Computed values

Sn4S3Se4Te (space group P3m1), +3% uniaxial strain along [0001], other dimensions held; r2SCAN+D3(BJ); average nearest-neighbor distance: 2.675 Å; d_min(S–first shell): 2.612 Å; distance from S to its farthest first-shell neighbor: 2.615 Å